First-principles data

Calculations on a C atom (in C6H15O3Si; bonded to 2 H, O and C; one of 3 alike) of reacted Si(OEt)4 (split into C6H15O3Si (on Mo and O) and C2H5O (on Mo)) on Mo(110) with one threefold-site O atom per two top-layer Mo atoms (2×1 periodicity) (adsorbate coverage of 0.89 per nm²) with PBEsol ΔSCF on r2SCAN+rVV10 geometries (remark: its lab check passed, but had no case like this; other products may be lower; the hole is probably overscreened in this small cell) yield a core-level C 1s binding energy (from the Fermi level, calibrated to one measured line) of 286.65 eV.

Calculations on a C atom (in C3H6O2; bonded to 3 H and C) of reacted EtCOOH (turned into C4H9O2 (with CH3 from the slab, on Si)) on α-cristobalite SiO<sub>2</sub>(101) surface with 2.4 OSi(CH3)3 and 2.4 OH groups per nm² (adsorbate coverage of 0.61 per nm²) with HSE06 ΔSCF on r2SCAN+rVV10 geometries (remark: its lab check passed, but had no case like this; one of several forms of this termination; other products may be lower) yield a core-level C 1s binding energy (from the vacuum level of the adsorbate-free surface, calibrated to one measured line) of 289.15 eV.

Calculations on a C atom (in CH3; bonded to 3 H, and to 2 Ru of the surface) of reacted SiMe3F (split into C2H6FSi (on Ru) and CH3 (on Ru)) on bare RuAl(110) (coverage 1.00 per nm²) with RPBE ΔSCF on r2SCAN+rVV10 geometries (remark: its lab check passed, but had no case like this; other products may be lower) yield a core-level C 1s binding energy (from the Fermi level, calibrated to one measured line) of 283.92 eV.

With RPBE ΔSCF on r2SCAN+rVV10 geometries, we obtain for a C atom (in C4H4S; bonded to H and C, and to 3 Co of the surface) of reacted thiophene (rearranged) on bare Co(0001) (coverage 1.19 per nm²) (remark: its lab check passed, but had no case like this; other products may be lower) a core-level C 1s binding energy (from the Fermi level, calibrated to one measured line) of 283.77 eV.

With PBEsol ΔSCF on r2SCAN+rVV10 geometries, we obtain for a C atom (in C4H9S; bonded to 3 H and C) of reacted BuSH (split into C4H9S (on W) and H (on W)) on pristine W(110) (adsorbate coverage of 0.88 per nm²) (remark: its lab check passed, but had no case like this; other products may be lower) a core-level C 1s binding energy (from the Fermi level, calibrated to one measured line) of 284.74 eV.

With RPBE ΔSCF on r2SCAN+rVV10 geometries, we obtain for a C atom (bonded to H, 2 C and Pt) of intact adsorbed Pt(MeCp)Me3 on pristine Ir(111) (adsorbate coverage of 0.98 per nm²) (remark: its lab check passed, but had no case like this) a core-level C 1s binding energy (from the Fermi level, calibrated to one measured line) of 284.01 eV.

Calculations on a C atom (in C6H18HfN3; bonded to 3 H and N; C-N 1.46 Å) of the adsorbed product of the step Hf(NMe2)4 → Hf(NMe2)3* + NMe2* on bare (10-10) face of AlN (adsorbate coverage of 1.08 per nm²) with r2SCAN ΔSCF on r2SCAN+rVV10 geometries (remark: its lab check passed, but had no case like this; the product may have lower forms) yield a core-level C 1s binding energy (from the vacuum level of the adsorbate-free surface, calibrated to one measured line) of 290.33 eV.

Calculations on a C atom (in CH3; bonded to 3 H, and to Si of the surface; one of 3 alike) of reacted InMe3 (split into In (on N) and 3 × CH3 (on Si)) on bare (0001) β-Si<sub>3</sub>N<sub>4</sub> (adsorbate coverage of 0.67 per nm²) with HSE06 ΔSCF on r2SCAN+rVV10 geometries (remark: its lab check passed, but had no case like this; the surface is metastable, as it has a lower form; other products may be lower) yield a core-level C 1s binding energy (from the vacuum level of the adsorbate-free surface, calibrated to one measured line) of 289.52 eV.

Calculations on a C atom (in C9H17HfN2; bonded to H, 2 C and Hf; one of 5 alike) of the adsorbed product of the step HfCp(NMe2)3 → Hf(C5H5)(NMe2)2* + NMe2* on pristine (-111) facet of m-HfO<sub>2</sub> (adsorbate coverage of 0.76 per nm²) with HSE06 ΔSCF on r2SCAN+rVV10 geometries (remark: its lab check passed, but had no case like this; the product may have lower forms) yield a core-level C 1s binding energy (from the vacuum level of the adsorbate-free surface, calibrated to one measured line) of 290.05 eV.

Calculations on a C atom (in C9H9O3Ru; bonded to O and Ru, and to 3 Ru of the surface; one of 2 alike) of the adsorbed product of the step Ru(dmbd)(CO)3 → C9H9O3Ru* + H* (Ru(dmbd)(CO)3 dissociates at a C-H bond of one of the diene's methyls; dmbd = 2,3-dimethylbutadiene) on Ru(0001), with a quarter layer of O in hcp hollows (2×2) (coverage 0.99 per nm²) with r2SCAN ΔSCF on r2SCAN+rVV10 geometries (remark: its lab check passed, but had no case like this; the product may have lower forms) yield a core-level C 1s binding energy (from the Fermi level, calibrated to one measured line) of 285.49 eV.

With RPBE ΔSCF on r2SCAN+rVV10 geometries, we obtain for a C atom (bonded to H, O and 2 C) of intact adsorbed iPrOH on bare CoSi2(111), ending in a Si-Co-Si trilayer (coverage 0.91 per nm²) (remark: its lab check passed, but had no case like this) a core-level C 1s binding energy (from the Fermi level, calibrated to one measured line) of 286.79 eV.

Calculations on a C atom (bonded to H, N and C; one of 2 alike) of intact adsorbed pyridine on bare NiAl(110) (coverage 1.08 per nm²) with PBEsol ΔSCF on r2SCAN+rVV10 geometries (remark: its lab check passed, but had no case like this) yield a core-level C 1s binding energy (from the Fermi level, calibrated to one measured line) of 285.30 eV.

Calculations on a C atom (bonded to H and 2 C; one of 2 alike) of gaseous pyrrole (isolated-molecule calculation) with RPBE ΔSCF on r2SCAN+rVV10 geometries yield a core-level C 1s binding energy (from the vacuum level, calibrated to one measured line) of 289.81 eV and a core-level C 1s binding-energy shift (relative to C bonded to 4 H in gaseous CH4) of -1.03 eV.

Calculations on a C atom (bonded to 3 H and N; one of 8 alike) of intact adsorbed Sn(NMe2)4 on bare Rh(111) (coverage 1.01 per nm²) with RPBE ΔSCF on r2SCAN+rVV10 geometries (remark: its lab check passed, but had no case like this; partly dissociated, with a bond stretched by over 18%; at best metastable, as a reacted form is lower; the hole is probably overscreened in this small cell; a charge-transfer final state, so the main line may lie higher) yield a core-level C 1s binding energy (from the Fermi level, calibrated to one measured line) of 285.18 eV.

Calculations on a C atom (in CH3; bonded to 3 H, and to Ga of the surface) of reacted GaMe3 (split into C2H6Ga (on O) and CH3 (on Ga)) on amorphous InGaZnO4 with 6.9 OH per nm² (coverage 0.86 per nm²) with r2SCAN ΔSCF on r2SCAN+rVV10 geometries (remark: its lab check passed, but had no case like this; one small patch, and a learned potential made the glass; the surface is metastable, as it has a lower form; other products may be lower) yield a core-level C 1s binding energy (from the vacuum level of the adsorbate-free surface, calibrated to one measured line) of 288.37 eV.

Calculations on a C atom (in C2H6N; bonded to 3 H and N; one of 2 alike) of the adsorbed product of the step Si-H* + HfCp(NMe2)3 → Si-NMe2* + HfH(C5H5)(NMe2)2 on Si(100)-(2×1), with one H on each dimer atom (coverage 0.85 per nm²) with HSE06 ΔSCF on r2SCAN+rVV10 geometries (remark: the product may have lower forms) yield a core-level C 1s binding energy (from the vacuum level of the adsorbate-free surface, calibrated to one measured line) of 290.13 eV.